{"compound": "hexagonal TiNb2MoN4", "space_group": "P-6m2, #187", "system": "bismuth at the molybdenum position (BiMo), substitution level 1/4", "method": "DFT (PBE)", "substitutional energy [eV]": 6.34}
{"compound": "SrAlSi", "space_group": "P-6m2", "system": "In substituting for Al, 1 in 8", "method": "LAK", "DOS near EF (about ±0.4 eV) [states/eV per atom]": 0.348}